Simulation summary

crystal & symmetry & system & method & remark & total magnetic moment per cell [μB] & maximum spin magnetic moment on a single atom [μB] \\
\hline
ScAlB₂N₄ & Pm, No. 6 & neutral aluminum vacancy defect, 32-atom supercell & DFT-PBEsol & - & 1.024 & 0.197 \\
In₂Al₂AsPSb₂ & Pmm2, No. 25 & tin incorporated on the aluminum sublattice (next to 2 P and 2 Sb), 25% Sn doping & DFT-PBE & doubtful & 0.468 & 0.075 \\
LuAlO3 & R32 & P substituting for O (next to 2 Al and 2 Lu), 4.17% P & DFT (LDA) & - & 0.999 & 0.251 \\
Ca₂SnP₂Cl₂ & Pm, No. 6 & silicon incorporated on the phosphorus sublattice (site 2 of 4), 12.5% Si doping & DFT (LDA) & doubtful & 0.333 & 0.201 \\
Y₂Sc₃N₅ & I4/mmm, No. 139 & oxygen incorporated on the nitrogen sublattice (next to 6 Sc), 20% O doping & rSCAN & doubtful & 0.063 & 0.043 \\
Pb₃ZrTi₂O₉ & P4mm, No. 99 & antimony incorporated on the lead sublattice (site 1 of 3), 1/6 substitution & DFT-PBEsol & doubtful & 0.160 & 0.073 \\
Sr₂Ca₂SiGe & Pmn2₁, No. 31 & scandium incorporated on the calcium sublattice (next to 1 Ge and 3 Si), 1/8 substitution & DFT-PBEsol & doubtful & 0.396 & 0.061 \\
CeAgZnAs₂ & P3m1, No. 156 & aluminum incorporated on the zinc sublattice, 1/6 substitution & DFT-PBE & doubtful: the moment doesn't fit the electron count, so bands are partly filled on this k-mesh & 6.778 & 0.962 \\